GLLB-SC gives α-cadmium diphosphide (external pressure of 1 GPa) an orientationally averaged effective hole mass (harmonic average) of 0.585 mₑ.

DFT (PBEsol) predicts that FeIr₉Cu₂ [P4/mmm] has a crystallographic density Dx of 19.55 g/cm^3, a mean distance to the closest neighbouring atom of 2.663 Å, a unit cell dimension a of 3.782 Å, a cell parameter along the c axis of 11.36 Å and a mean bond length between the Ir site and its 12 nearest neighbours of 2.675 Å.

PET-OMat-S (machine-learned potential) predicts that In3Al2GaN5P [Cm] has a lowest zone-centre optic mode frequency (negative when imaginary) of 54.34 cm⁻¹.

hybrid DFT (HSE06) gives magnesium indate [Cmce] (constrained to the MgLa₂O₄ lattice) a theoretical lowest direct band-gap energy E_dir of 1.584 eV.

PET-OMat-S (machine-learned potential) gives ordered Mg₀.₂₅Zn₀.₇₅S [P3m1] a mean atomic volume of 20.9 Å³/atom.

DFT (PBEsol) predicts that NiAs-type magnesium monosulfide has an isotropic aggregate VS of 4.159 km s⁻¹ and a θD^el of 530.1 K.

PBEsol+D3 predicts that Sr4SeTe3 [Cmmm] has an orientationally averaged effective hole mass (harmonic average) of 0.389 mₑ.

DFT (PBEsol) predicts that Ni₄AuSn₅ [P4/mmm] has a mean atomic volume of 16.8 Å³/atom.

DFT (r2SCAN) predicts that TiMoCo6 [P-6m2] (at 4 GPa) has a unit cell dimension a of 5.013 Å, a cell parameter along the c axis of 4.036 Å, a crystallographic density Dx of 9.402 g/cm^3, a mean distance to the closest neighbouring atom of 2.431 Å, a distance from titanium to the closest atom in its first coordination shell of 2.507 Å and a distance from titanium to the furthest atom in its first coordination sphere of 2.523 Å.

TASK predicts that layered lithium niobite (ε_[112̄0] = -2.4%, uniaxial) has an electron effective mass m* of 1.24 mₑ.

DFT (r2SCAN) predicts that Mg2Ir2Ga3 [C2/m] (-1.2% biaxial strain in the (001) plane) has a unit cell dimension a of 9.378 Å, a unit-cell parameter b of 3.828 Å, a cell parameter along the c axis of 6.957 Å, a crystallographic density Dx of 9.145 g/cm^3, a mean distance to the closest neighbouring atom of 2.551 Å and a distance from magnesium to the closest atom in its first coordination shell of 2.700 Å.

HSE12 predicts that TaV3Co4Ge4 [P-1] has a theoretical E_gap of 0.00 eV.